According to r²SCAN, a (111) surface slab of Cu (≈10 Å thick, Cu → Sb substitution at the outermost Cu sites) has a work function of 3.5 eV.
According to GGA-PBE, a (010) film of PdSn (about 8 Å thick, with Pt for the outermost Pd) has a work function of 4.4 eV.